Computed values

Sr2SbI in P63/mmc by r²SCAN → crystallographic density Dx 4.34 g/cm^3, E_hull (compound itself excluded from the hull) 17 meV/atom, E_coh 3.42 eV/atom
zircon LuVO4 by r²SCAN → crystallographic density Dx 6.29 g/cm^3, E_hull (compound itself excluded from the hull) -196 meV/atom, E_coh 6.64 eV/atom [lab value: density 6.23 g/cm³ (zircon type)]
Sc4Ir2Ga3 in P-3m1 by GGA-PBE → crystallographic density Dx 7.69 g/cm^3, E_hull (compound itself excluded from the hull) 70 meV/atom, E_coh 5.05 eV/atom, total density of states (TDOS) at EF 0.65 per eV per atom
Rb3NiPd2F9 in P-3m1 by PBE+U → crystallographic density Dx 4.89 g/cm^3